DFT results

PBEsol predicts that CaRuO2Te (space group P4/mmm) has a DOS within ~0.2 eV of EF of 0.634 states/eV per atom.
PET-OMAD-S (machine-learned potential) gives HfMoN2 (space group P-3m1) a C44 of 182.8 GPa, a Poisson's ratio (Voigt–Reuss–Hill average) of 0.273, a longitudinal wave speed cL in a polycrystal of 6.448 km/s, a vt (polycrystal) of 3.605 km/s and a θD from elastic constants of 541.8 K.
PET-OMAD-S (machine-learned potential) gives ordered GeS0.2Te0.8 (space group I4/mmm) a minimum optical phonon frequency ω_min at the Γ point (imaginary modes negative) of -144.2 cm⁻¹.
PBEsol predicts that LaYAl2O6 (space group I-42m) has a hole eff. mass (directional harmonic avg.) of 1.072 mₑ.
LDA predicts that Mo2SSe3 (space group P3m1) (+2% biaxial strain in the (0001) plane, other dimensions held) has a hole eff. mass (directional harmonic avg.) of 0.837 mₑ, a total energy per atom referenced to zero strain of 11.95 meV/atom and a mean in-plane normal stress in the tension-positive convention of 4.841 GPa.
PBE predicts that TaNb4P5 (space group R-3m) has a mean atomic volume of 16.3 Å³/atom.
LDA (VWN) predicts that AgY2Ge2 (space group P4/mbm) has a calculated bandgap energy of 0.00 eV.
EAM (force field) gives PdAg3 (space group I4/mmm) a mean atomic volume of 16.3 Å³/atom.
PBE predicts that TiTaNbCo9 (space group Amm2) (-2% strain applied along the [100] axis) has an a-axis lattice constant of 3.547 Å, a unit cell dimension b of 5.139 Å, a unit cell dimension c of 15.42 Å, a mean nearest-neighbor separation of 2.533 Å, a minimum first-shell coordination distance d_min of Co of 2.521 Å and a longest Co bond length in the first coordination shell of 2.604 Å.
PBEsol predicts that BaCaHfZrO6 (space group Pmmm) (at 6 GPa) has a mean atomic volume of 13.6 Å³/atom.
SevenNet-l3i5 (machine-learned potential) gives Y2LuScO6 (space group P3m1) (P3m1 atomic arrangement with 10% mixed pairs) an E_f of -3.48 eV per atom.
r2SCAN+rVV10 predicts that Be3CdO4 (space group Amm2) (remark: doubtful: it includes the strain energy of another functional's geometry) has an E_f of -2.30 eV per atom.